DFT results

intergranular diffusion of zinc along the Σ5(310)[001] symmetrical tilt boundary of bcc molybdenum; r2SCAN (remark: this method missed its lab check); segregation energy from its most stable site in bulk Mo (negative if bound): -0.36 eV
Al transport along the coincidence interface of Mo(110) with TiN(111), Ti-terminated, 14:13 heterointerface supercell, azimuthal angle 0.8°, misfit strain of 0.2% and -2.7% accommodated in TiN; r2SCAN (remark: this method missed its lab check; an idealized interface); segregation energy from its most stable site in bulk Mo (negative if bound): -0.13 eV
N transport along the coincidence interface of Mo(110) with β-Si3N4(0001), 15:2 heterointerface supercell, azimuthal angle 19.5°, misfit strain of 3.6% and 1.5% accommodated in Si3N4; RPBE (remark: the same calculation in r2SCAN missed its lab check; an idealized interface); segregation energy from its most stable site in bulk Mo (negative if bound): -1.90 eV